[LAK on r2SCAN geometries] low-density amorphous InGaZnO4 (5.53 g/cm³), O atom (bonded to 2 In and 2 Ga; 3.94 Å from the defect) at an O vacancy holding one H (charge -1; as H on metal; the missing O was bonded to 1 In and 2 Zn; nearest metals Zn at 1.2 Å, In at 1.9 Å, Zn at 2.1 Å, Ga at 3.1 Å and Zn at 3.7 Å) (remark: such values missed their lab check; a learned potential made the glass; metals trap two of the electrons, and in HSE06 such forms are almost never as stable as charge +1; includes a lasting rearrangement of the glass): C_Q(¹⁷O) = -2.31 MHz